{"compound": "HfS₈Sn₂Zr", "space_group": "P2/m", "system": "1:1 superlattice", "method": "LDA", "volume [Å³ per atom]": 21.4}